{"formula": "OH-terminated α-cristobalite SiO2(101) with 4.9 OH nm⁻² as single silanols", "case": "reaction O-Zr(NEtMe)3* + H2 → O-ZrH(NEtMe)2* + HNEtMe (co-reactant's ligand exchange; following O-H* + Zr(NEtMe)4 → O-Zr(NEtMe)3* + HNEtMe; the grafted Zr is bonded to one O and one OH of the surface), lateral cell size 1.63 nm²", "xc": "HSE06-D3(BJ)//r2SCAN+rVV10", "slab ε_LUMO referenced to the vacuum level (after the step, any evolved gas removed) [eV]": -1.03}
{"formula": "Ge(111) surface with each topmost Ge atom bonded to one H atom", "case": "etch step (*Ge)GeH2F + HF(g) → *GeH + GeH2F2(g) (HF breaking the last Ge-Ge back bond), 1.25 nm² slab model", "xc": "HSE06-D3(BJ)//r2SCAN+rVV10", "remark": "its k-points omit Γ, so the gap may be too wide", "position of the slab's lowest empty electronic level after the step and loss of any gaseous product (vacuum level set to zero) [eV]": -3.05}
{"formula": "amorphous InGaZnO4 surface with 6.9 OH groups per square nanometer", "case": "reaction O-H* + GaEt3 → O-GaEt2* + C2H6 (first ligand exchange), lateral cell size 1.16 nm²", "xc": "HSE06-D3(BJ)//r2SCAN+rVV10", "remark": "one patch of a glass that a learned potential made", "slab ε_LUMO referenced to the vacuum level (after the step, any evolved gas removed) [eV]": -3.81}
{"formula": "C(100)-(2×1):H diamond with one H per dimer C", "case": "etch step (*C)2(*CH)CH + HF(g) → (*C)2(*CH)CF + H2(g) (HF replacing H), 1.01 nm² slab model", "xc": "r2SCAN+rVV10", "remark": "its k-points omit Γ, so the gap may be too wide", "position of the slab's lowest empty electronic level after the step and loss of any gaseous product (vacuum level set to zero) [eV]": -0.58}